DFT results

| crystal | system | method | remark | vacuum level (VL) shift due to the adsorbate, referenced to the adsorbate-free surface [eV] |
|---|---|---|---|---|
| AlN(10-10) with coadsorbed NH<sub>2</sub> and H, one on each first-layer Al and N atom, respectively | adsorbed product of the step N-H* + AlMe3 → N-AlMe2* + CH4, 1.08 nm⁻² coverage | r²SCAN on r²SCAN+rVV10 geometries | the product may have lower forms | 0.25 |
| pristine (-111) facet of m-HfO<sub>2</sub> | reacted MoF6 (split into F5Mo (on Hf and O) and F (on Hf)), 0.76 nm⁻² coverage | r²SCAN on r²SCAN+rVV10 geometries | other products may be lower | 0.66 |
| amorphous SiO<sub>2</sub> bearing 4.1 OH groups per square nanometer | reacted benzaldehyde (inserted into a surface Si-O bond), 0.69 nm⁻² coverage | r²SCAN on r²SCAN+rVV10 geometries | one small patch, and a learned potential made the glass; the surface is metastable, as it has a lower form; other products may be lower | -0.45 |
| bare Si(111), with adatoms and rest atoms (2×2) | reacted HfCl4 (split into Cl3Hf (on Si) and Cl (on Si)), coverage 0.65 per nm² | r²SCAN on r²SCAN+rVV10 geometries | the real surface's full reconstruction is left out; other products may be lower | 0.43 |
| (100)-oriented Si<sub>0.5</sub>Ge<sub>0.5</sub> in the 2×1 dimer reconstruction with one chemisorbed H at every dimer atom | reacted benzaldehyde (turned into C7H7O (with H from the slab, on Si)), 0.82 nm⁻² coverage | r²SCAN on r²SCAN+rVV10 geometries | one random arrangement of the alloy; other products may be lower | -0.22 |
| amorphous InGaZnO<sub>4</sub> bearing 6.9 OH groups per square nanometer | adsorbed product of the step O-H* + In(acac)3 → O-In(acac)2* + Hacac, 0.86 nm⁻² coverage | r²SCAN on r²SCAN+rVV10 geometries | one small patch, and a learned potential made the glass; the surface is metastable, as it has a lower form; the product may have lower forms | -0.24 |
| Al<sub>2</sub>O<sub>3</sub>(0001) (α phase, clean surface) | intact adsorbed iPrOH, 0.73 nm⁻² coverage | r²SCAN on r²SCAN+rVV10 geometries | - | -0.67 |
| clean Ge(100)-p(2×2) with buckled dimers | reacted AsH3 (split into AsH2 (on Ge) and H (on Ge)), 0.78 nm⁻² coverage | r²SCAN on r²SCAN+rVV10 geometries | other products may be lower | 0.05 |
| hydroxylated MgO(111), with 13.1 bridging OH per nm² | adsorbed product of the step O-H* + Hf(NMe2)4 → O-Hf(NMe2)3* + HNMe2, coverage 1.09 per nm² | r²SCAN on r²SCAN+rVV10 geometries | the product may have lower forms | 1.79 |
| pristine (-111) facet of m-ZrO<sub>2</sub> | intact adsorbed acetic acid, 0.75 nm⁻² coverage | r²SCAN on r²SCAN+rVV10 geometries | at best metastable, as a reacted form is lower | -0.24 |
| bare β-Ga2O3(010) | reacted acetic acid (split into C2H3O2 (on Ga) and H (on O)), coverage 0.73 per nm² | r²SCAN on r²SCAN+rVV10 geometries | the surface is metastable, as it has a lower form; other products may be lower | -0.88 |
| amorphous Si<sub>3</sub>N<sub>4</sub> with NH<sub>2</sub> and NH surface densities of 4.3 and 4.3 nm⁻², respectively | intact adsorbed HfCl4, 0.86 nm⁻² coverage | r²SCAN on r²SCAN+rVV10 geometries | one small patch, and a learned potential made the glass; the surface is metastable, as it has a lower form | 1.72 |
| hydroxylated w-ZnO(0001) with a bridging OH coverage of 5.6 nm⁻² | adsorbed product of the step O-ZnEt* + O3 → O-Zn(CH2CH2-OOOH)* (earlier: ZnEt2 binds at O-H and loses Et as C2H6), 0.92 nm⁻² coverage | r²SCAN on r²SCAN+rVV10 geometries | the slab has an unscreened polarization field; the product may have lower forms | 1.03 |